DFT results

Formula, Space group, Case, Method, Result
Au5Sn, "C2/m, monoclinic", -, OFR2, density of states within about 0.2 eV of the Fermi level 0.287 states/eV per atom
Nb2VMo, "P4/mmm, tetragonal", -, DFT-PBEsol, elastic constant C13 151.9 GPa; elastic constant C33 319.9 GPa; elastic constant C44 24.32 GPa; Poisson's ratio (Hill average) 0.400; longitudinal speed of sound in a polycrystal 5.520 km/s; transverse speed of sound in a polycrystal 2.251 km/s
tin carbide, "R-3m, rhombohedral", -, DFT-r2SCAN, volume 16.7 Å³/atom
Pt2ZnIn2, "P-3m1, trigonal", at a pressure of 8 GPa, r2SCAN+SOC, volume 17.6 Å³/atom